ZnInGeAs3 (space group Cm), Cu_Zn defect, 1 out of 6 by HSE06 (remark: doubtful: it includes the strain energy of another functional's geometry) -> substitution energy E_sub 1.15 eV
VTe2 (space group P-3m1) by PBEsol+DMFT -> largest long-lived d-shell local moment in the paramagnetic state 1.234 Bohr magnetons, maximum equal-time d-shell moment 2.208 Bohr magnetons